Calculated properties

r2SCAN+rVV10 run on one NH3 molecule on free-standing monolayer h-BN with a ten-atom hole (two fused rings) whose 8 rim atoms each carry one H, the relaxed defect's two sides differ, and one is called the upper (remark: r2SCAN+rVV10 missed its lab check on the few such cases measured) finished: adsorption energy (in its physisorption well on the upper side, negative if bound) = -0.330 eV
r2SCAN+rVV10//rev-vdW-DF2 run on CH3CH2CH2 on Si-terminated hexagonal MoSi2(10-11) (remark: the same calculation in rev-vdW-DF2 missed its lab check) finished: ΔEf [CH4(g)/H2(g) reference] = 1.26 eV
B2GP-PLYP-D3(BJ)//ωB97X-D3(BJ) run on InCl(OH)2 → InCl(OH) + OH (gas phase) (remark: not checked against measurements) finished: ΔE_diss(0 K) = 3.47 eV
scalar-relativistic r2SCAN run on Ni–Ba pair (neutral atoms, isolated), most stable electronic state found, plus sign indicates excess positive charge on the Ba side finished: dipole moment at R = 0.3 Å = -1.15 D, dipole moment at R = 0.35 Å = -0.45 D, dipole moment at R = 0.4 Å = -0.54 D, dipole moment at R = 0.45 Å = 0.06 D, dipole moment at R = 0.5 Å = -0.06 D, dipole moment at R = 0.6 Å = -1.65 D
transition-state theory on r2SCAN+rVV10 run on amorphous Ta2O5 surface with an OH density of 4.7 nm⁻², reaction O-H* + HfCp2Me2 → O-Hf(C5H5)2Me* + CH4 (HfCp2Me2 = bis(cyclopentadienyl)dimethylhafnium), 1.27 nm² supercell, gas pressure 10 Pa (remark: this method missed its lab check on sticking probabilities; one patch of a glass that a learned potential made; the saddle covers only part of the step; the slab has a lower form) finished: log10 of the net rate per site in s⁻¹ at 150 °C, for this reaction in the absence of competing ones = 4.1, log10 of the net rate per site in s⁻¹ at 250 °C, for this reaction in the absence of competing ones = 4.1, log10 of the net rate per site in s⁻¹ at 350 °C, for this reaction in the absence of competing ones = 4.0, log10 of the net rate per site in s⁻¹ at 450 °C, for this reaction in the absence of competing ones = 3.9
PBEsol run on β-Si3N4(0001) with 6.0 NH2 and 6.0 NH per nm², band of the twist of NH2 bonded to Hf and Si (mixed with the wag of NH2 bonded to Hf and Si; the higher in wavenumber of 2 such; one mode per cell) at the reacting site after the step N-HfCl3* + NH3 → N-HfCl2(NH2)* + HCl (earlier: HfCl4 binds at N-H and loses Cl as HCl), 1.5 nm² cell (remark: not checked against measurements; the product may have lower forms; rough, from few k-points) finished: sum of the two in-plane components of the infrared intensity per cell = 220 km/mol
PBE0-D3(BJ) run on gaseous [NbEt5]2 finished: shortest Nb-C distance, centre to ligand = 2.163 Å, maximum Nb-C distance between the central atom and its ligands = 2.210 Å, IAO atomic charge at the Nb centre = 1.30 e, atoms-in-molecules (AIM) charge of the central Nb atom = 2.05 e, separation of the two central atoms = 5.810 Å
rev-vdW-DF2//r2SCAN+rVV10 run on SiH2I2 adsorbed on bare bixbyite-structured Y2O3(111), 0.52 intact molecules per nm² (remark: not checked against measurements; at best metastable, as a reacted form is lower in r2SCAN+rVV10) finished: adsorption energy E_ads (negative = exothermic) = -0.59 eV
r2SCAN+rVV10 run on amorphous SiC:H with a hydrogen content of 42 at.% (simulation cell Si40C44H60), one NO molecule, static, min.-energy site, 1 cell, d(center–nearest atom) = 2.18 Å in pristine glass, min. contact d(O···H) = 1.96 Å (remark: the glass is a bond-switching model; the search can miss sites where the gas takes an electron or reacts) finished: maximum guest harmonic frequency in the frozen-host approximation = 1870 1/cm, 2nd highest harmonic frequency of the guest (host atoms fixed) = 290 1/cm, harmonic wavenumber ν̃ of the 3rd highest guest mode in a rigid glass matrix = 210 1/cm, harmonic vibrational frequency of the guest's 4th highest mode with the glass atoms frozen = 160 1/cm, harmonic vibrational frequency of the guest's 5th highest mode with the glass atoms frozen = 120 1/cm, harmonic vibrational frequency of the guest's 6th highest mode with the glass atoms frozen = 90 1/cm
PBE0-D3(BJ) on r2SCAN+rVV10 geometries run on In2O3 (amorphous), reaction In-O + H2O → In-OH + H-O of one molecule with one In-O bond, for one 2.02 Å In–O bond chosen for its low-energy transition state, attacked In coordinated by 6 O, leaving O by 3 In, In–O–In angles 98° and 138° to that bond (remark: the same calculation in r2SCAN+rVV10 missed its lab check on reaction energies; a learned potential made the glass; other bonds change too; the search is unsure in glasses with a metal; the attacked bond doesn't fully break) finished: product-state energy with the free molecule plus empty glass as the zero of energy (negative = more stable) = -0.75 eV
HISS + transition-state theory with a kT/h prefactor run on V_N near the Si3N4/GaN interface on the polar faces of GaN, 6.0 Å into the GaN from interface 2, the N face, (000-1), of GaN against Si3N4, total charge +1, reaction: the N vacancy + H2 → 2 H on its cations (remark: one path at one site in one model; the H2 is bound to the site; not checked against measurements) finished: base-10 logarithm of the reverse rate constant (s⁻¹) including zero-point energy at 125 °C = -13.8, base-10 logarithm of the reverse rate constant (s⁻¹) including zero-point energy at 400 °C = -2.7
HSE06 run on C (space group Fd-3m), interstitial Pd (remark: a lower state may be missing; not converged with the cell's size; this method missed its lab check on levels) finished: ZPL (h⁺ capture at q = -1) = 3.20 eV, reorganisation energy λ for hole capture by a centre of charge -1 = 0.20 eV, average phonon energy ⟨ħω⟩ for hole trapping at a defect of charge -1 = 96 meV, HR factor S, lower limit (h⁺ capture, charge state -1) = 2.1, classical barrier height Eb for nonradiative h⁺ capture at q = -1 = 11.38 eV, vertical emission energy for radiative hole capture by the -1 state = 3.00 eV
PBE0-D3(BJ)/SMD//B3LYP-D4 run on the aqueous cleavage of the Si-N bond of Si(NH2)2-NH in the ring Si(NH2)2NH(SiH2NH)2 (a cluster model of silicon nitride) by HF2⁻, 3 further explicit waters, etchant at 1 mol/L, associative path (remark: this method missed its lab check; ωB97M-V's Si-N barriers are far below those from measured etch rates) finished: Gibbs energy of activation at 25 °C taken as the largest increase from the reactants or any preceding minimum = 44.9 kJ/mol, log₁₀(k_TST/s⁻¹) per bond (25 °C, [etchant] = 1 M) = 4.9
r2SCAN + T-matrix and Boltzmann transport run on monoclinic Ga2O3, Ga-site Co (CoGa), octahedral Ga site, neutral charge state, defect concentration 1 × 10²⁰ cm⁻³, directionally averaged (remark: this method missed its lab check) finished: lattice thermal conductivity at 300 K with defect scattering from the mass difference only = 18.7 W/(m·K), lattice thermal conductivity κL at 300 K including only the force-constant perturbation of the defect = 18.1 W/(m·K)
HSE06 on r2SCAN geometries run on a-InGaZnO4, Zn atom (bonded to 4 O; 3.91 Å from the defect) at an O vacancy holding one H (charge -1; as H on metal; the missing O was bonded to 3 In and 1 Ga; nearest metals In at 1.6 Å, In at 1.8 Å, In at 2.2 Å, Zn at 3.5 Å and Ga at 3.6 Å) (remark: such values missed their lab check; a learned potential made the glass; metals trap two of the electrons, and in HSE06 such forms are almost never as stable as charge +1) finished: ⁶⁷Zn quadrupole coupling C_Q (eQV_zz/h) = 35.2 MHz
transition-state theory on CCSD(T)//ωB97M-V run on gas-phase reaction BH2(NMe2) → BH3 + MeN=CH2 (remark: not checked against measurements; the saddle lies below the separated products) finished: log10 of the HPL rate constant k∞ in s⁻¹ at 200 °C = -12.3, log10 of the HPL rate constant k∞ in s⁻¹ at 300 °C = -7.7, log10 of the HPL rate constant k∞ in s⁻¹ at 400 °C = -4.4
HSE06 run on Sn on Ga's site with added F near the interface of amorphous SiO2 on amorphous InGaZnO4 (model 2), 6.3 Å into the amorphous InGaZnO4 from interface 1 (remark: one site in one model; includes a wider rearrangement of the stack; not checked against measurements) finished: energy gain on capture of a free F atom (positive if bound), Fermi level at the a-InGaZnO4 valence band maximum = 1.45 eV, binding energy Eb referenced to an isolated F atom, positive for a bound state, for the Fermi level at the middle of the amorphous InGaZnO4 band gap = 2.76 eV, detachment energy of fluorine as a free atom when the Fermi level lies at the conduction band edge of amorphous InGaZnO4 = 4.07 eV
HSE06 on r2SCAN geometries run on amorphous In-Ga-Zn-O (In:Ga:Zn = 4:2:3), In atom (bonded to 5 O and 1 H; to 6 O without the defect; 2.26 Å from the defect) at an O vacancy holding one H (charge +1; as H on metal; the missing O was bonded to 3 In and 1 Zn; nearest metals In at 2.1 Å, In at 2.3 Å, Zn at 2.3 Å, In at 2.4 Å and Zn at 3.2 Å) (remark: such values missed their lab check, which had only other elements; a learned potential made the glass) finished: ¹¹⁵In NQCC (C_Q) = 307 MHz
PBEsol (partly with r2SCAN force constants) + T-matrix and Boltzmann transport run on zinc-blende SiC, manganese incorporated on the carbon sublattice, charge state +1, 2 unpaired electrons, off-site Mn resembling a vacancy-interstitial pair, free-carrier scattering neglected (remark: the same calculation in r2SCAN missed its lab check on dopants that give free carriers; the defect's scattering is probably a little low; leaves out scattering by the defect's spin or reorientation; may not be converged in the phonon mesh; from a small supercell, whose images affect the defect strongly) finished: lattice contribution to the thermal conductivity at 300 K with 1 × 10¹⁷ defects per cm³ = 480 W/(m·K), lattice component of the thermal conductivity at 300 K with 1 × 10¹⁸ defects per cm³ = 456 W/(m·K), 300 K lattice thermal conductivity at a defect density of 1E19 cm-3 = 341 W/(m·K), κ_latt(300 K) at a defect concentration of 1×10²⁰ cm⁻³ = 164 W/(m·K)
PBE0-D3(BJ)//ωB97X-D3(BJ) run on gas-phase SnCl⁺ production via e⁻ + SnCl(NH2) → SnCl⁺ + NH2 + 2e⁻ (remark: not checked against measurements) finished: 0 K thermochemical limit for the reaction = 10.36 eV
r2SCAN ΔSCF on r2SCAN+rVV10 geometries run on silanol-terminated SiO2 (α-cristobalite, (101) face) with 4.9 single ≡Si–OH sites per nm², C atom (in C9H16HfN2; bonded to 3 H and N; one of 3 alike) of the adsorbed product of the step O-Hf(C5H5)(NMe2)2* + H → O-Hf(C5H5)(NMe2)(NMeCH2)* + H2 (earlier: HfCp(NMe2)3 binds at O-H and loses NMe2 as HNMe2), coverage = 0.61/nm2 (remark: not checked against measurements; the product may have lower forms) finished: binding-energy shift of the C 1s photoelectron line from that of C with 3 H and one N as bonded neighbours in the gaseous HfCp(NMe2)3 precursor = 0.35 eV, initial-state component of the C 1s chemical shift with respect to C with one N and 3 H neighbours in cyclopentadienyl tris(dimethylamino)hafnium vapour = 0.82 eV, final-state component of the C 1s CLS vs C bonded to 3 H and N in HfCp(NMe2)3(g) = -0.47 eV
HISS run on interstitial hydrogen in amorphous indium gallium zinc oxide (In:Ga:Zn = 2:1:1) (remark: a learned potential made the glass; leaves out levels buried in the valence band) finished: standard deviation across sites of the occupied Kohn–Sham hydrogen level, in the -1 charge state = 0.26 eV
HSE06 on r2SCAN geometries run on amorphous In-Ga-Zn-O (In:Ga:Zn = 1:1:4), O atom (neighbours Zn at 1.94 Å (which has 3 O), Zn at 1.95 Å (4 O), In at 2.07 Å (6 O), Zn at 2.17 Å (5 O); 3.28 Å from the defect) at an O vacancy (charge +1; the missing O was bonded to 4 Zn; nearest metals Zn at 1.8 Å, Zn at 1.9 Å, Zn at 2.0 Å, Zn at 3.0 Å and Zn at 3.3 Å) (remark: a learned potential made the glass; it may ionize in a larger cell; this form is never the stable one in HSE06) finished: atomic s spin population ρs in the PAW sphere = 0.006 electrons, p component of the local spin magnetization in the PAW sphere = 0.026 electrons
PBEsol with a finer k-mesh on r2SCAN+rVV10 geometries run on a shorted capacitor of polar (Pca21) Hf0.5Zr0.5O2 (111) between Pt(111) electrodes, 6 cation planes thick, ordered alloy, fcc Pt strained to fit the film, abrupt single-domain model, polarization counted from cubic fluorite, polarized from bottom to top, with one O vacancy just under cation plane 2 from the bottom (by its place in the cubic fluorite), on a site that is threefold in the bulk, one per 45 Å², neutral cell (remark: not checked against measurements; an electrode reconstructed; the defect is spread over several sites) finished: defect formation energy of the vacancy (chemical potential from O2 at 0 K, no correction applied) = 3.59 eV
ωB97M-V/SMD//B3LYP-D4 run on the aqueous reaction H2O2 + SiH2(SiH3)2 → H2O + SiH(OH)(SiH3)2, undissociated molecules at 1 mol/L in pure water, no explicit solvent (remark: checked against only a few measurements) finished: G(products) − G(reactants) at 25 °C = -398.8 kJ/mol, change in electronic energy on reaction = -415.7 kJ/mol
HSE06//r2SCAN+rVV10 run on initially bare Si0.5Ge0.5(100), with buckled dimers (p(2×2)), after adsorbing 6.5 Br per nm², removal of one surface atom as SiBr4(g), surface area of 1.23 nm² per cell (remark: not checked against measurements; an upper bound; one random arrangement of the alloy) finished: removal energy of the most easily removed site found, with surface species providing any ligands = 3.35 eV
r2SCAN+rVV10//rev-vdW-DF2 run on breakdown of CF2C(O)CC(CF3)O already adsorbed on rhodium (211) into CC(CF3)O* and CF2CO* (remark: the same calculation in rev-vdW-DF2 missed its lab check; the slab's lower magnetic state isn't used) finished: transition-state energy relative to the adsorbed reactant = 0.96 eV
HSE06 run on N on S's site in free-standing monolayer SnS (puckered) (remark: a lower bound, as the guest's own compounds aren't counted; not checked against measurements) finished: formation energy of the neutral defect under Sn-rich conditions, with μ_N referenced to N2 gas = 2.12 eV, formation energy of the neutral defect under S-rich conditions, with μ_N referenced to N2 gas = 2.94 eV
HISS run on near-interface N dangling bond back-bonded to three Ga for SiO2 on polar GaN faces, 1.0 Å into the GaN from its (000-1) nitrogen-face interface with SiO2 (interface 2) (remark: one site in one model; shallow levels aren't counted) finished: most stable defect charge state with the Fermi energy at the valence-band maximum of GaN = 0.00 e, stable defect charge state at EF = EC of GaN = -1 e
a mean-field microkinetic model on r2SCAN+rVV10//rev-vdW-DF2 (worse than guessing on published processes) run on thermal ALD of CoSi2 on Si-terminated CoSi2(111) from CoCp(CO)2, then Si2H6, doses: 10 Pa for 2 s then 100 Pa for 10 s, with 5 s purges (remark: this model missed its lab check; growth from the precursor alone may be false; the model has no sink for the precursor's carbon, so any that stays limits growth; no growth of CoSi2, with solid SiC favoured; that may be false, as this functional puts deposition too far uphill) finished: net Co GPC at 100 °C = 0.00 atoms/nm², net Si GPC at 100 °C = 0.00 atoms/nm²
CCSD(T)//PBE0-D3(BJ) run on gas-phase reaction Ni(vtms)(CO)3 → Ni(CO)3 + SiMe3(vinyl), vtms: vinyltrimethylsilane finished: BDE at 298 K = 99.3 kJ/mol
rev-vdW-DF2 run on the reaction Ta(NH3)Br4* → TaBr4* + NH3* on N-terminated ε-TaN(10-11) (remark: this method missed its lab check) finished: transition-state energy relative to the adsorbed reactant = 1.24 eV